Task: estimate the r2SCAN molecular dynamics result for the recoil ejection of Cl from the surface of surface obtained by adding 10.1 Cl atoms per nm² to bare Mo(100) (PKA: outermost Cl with 2 Cl–Mo bonds to the surface, E_PKA = 3.985 eV, direction: outward normal, cell: 0.79 nm², temperature: 0 K, one trajectory).
Answer: outward z-displacement of Cl at time 13.12 fs 0.58 Å, outward z-displacement of Cl at time 24.69 fs 1.03 Å, outward z-displacement of Cl at time 41.26 fs 1.56 Å, outward z-displacement of Cl at time 57.94 fs 2.00 Å and outward z-displacement of Cl at time 81.78 fs 2.53 Å